DFT results

Task: estimate the rev-vdW-DF2 result for the reaction Rh(CH2CHCHCH2)(Cp)* + O* → Rh(CH2CHCHCH2)* + cyclo[CH(O)CHCHCHCH]* on Rh(211) precovered with 7.9 O per nm² (simulation cell of 1.78 nm² in the surface plane) (remark: this method missed its lab check on clean surfaces' barriers; the layer rearranges into a higher form than its reference, and a lower one may exist; the surface itself rearranges; only an estimate, as no saddle converged).
Answer: activation barrier from the separately adsorbed reactants 4.18 eV